Simulation summary

| Crystal | Functional | Remark | Result |
|---|---|---|---|
| H diffusion within the Σ5 symmetric tilt grain boundary with (310) boundary plane and [001] tilt axis in fcc Cu | r²SCAN | this method missed its lab check | activation energy for diffusion along [001] (including any defect formation energy) 0.19 eV; activation energy for diffusion along [1-30] (including any defect formation energy) 0.22 eV; activation energy in the easiest direction minus the bulk value -0.17 eV; activation energy in the easiest direction minus the bulk value, plus the segregation energy -0.40 eV |
| Pt diffusing along the (10-11)[1-210] STGB of hcp Ru | RPBE | the same calculation in r2SCAN missed its lab check | activation energy for diffusion along [1-210] (including any defect formation energy) 3.50 eV; activation energy for diffusion along [10-1-2] (including any defect formation energy) 4.05 eV; activation energy in the easiest direction minus the bulk value -1.18 eV; activation energy in the easiest direction minus the bulk value, plus the segregation energy -1.24 eV |
| diffusion of hydrogen along the Σ3 (111)[1-10] symmetrical tilt grain boundary in face-centered cubic iridium | RPBE | the same calculation in r2SCAN missed its lab check | activation energy for diffusion along [1-10] (including any defect formation energy) 0.29 eV; activation energy for diffusion along [11-2] (including any defect formation energy) 0.29 eV; activation energy in the easiest direction minus the bulk value -0.02 eV; activation energy in the easiest direction minus the bulk value, plus the segregation energy -0.03 eV |
| Ni diffusion within the Σ5 symmetric tilt grain boundary with (210) boundary plane and [001] tilt axis in fcc Rh | GGA-PBEsol | the same calculation in r2SCAN missed its lab check | activation energy for diffusion along [001] (including any defect formation energy) 1.63 eV; activation energy for diffusion along [1-20] (including any defect formation energy) 2.31 eV; activation energy in the easiest direction minus the bulk value -2.14 eV; activation energy in the easiest direction minus the bulk value, plus the segregation energy -2.39 eV |